crystal	symmetry	theory	result
MoScSr2O6	P2_1/c, no. 14	r²SCAN	net magnetic moment μ 0.10 μB/atom
AuLuO2	R-3m, no. 166	r2SCANh	formation energy -2.43 eV/atom
Ni9ZnO10	P-1, no. 2	r2SCAN+U	net magnetic moment μ 0.10 μB/atom
ordered Mg0.75Zn0.25Se	P-43m, no. 215	Boltzmann equation in r2SCAN	off-diagonal share of the lattice thermal conductivity at 300 K from r2SCAN Boltzmann transport 1.00 %; κ_ph anisotropy ratio (max/min, 300 K, r2SCAN-BTE) 1.00; minimum over directions of the lattice thermal conductivity κ_l at 300 K from r2SCAN Boltzmann transport 16.26 W/m-K; mean phonon Γ/ω at 300 K (r2SCAN BTE) 0.74 %; r²SCAN-calculated mean κ_ph at 300 K 16.3 W/m-K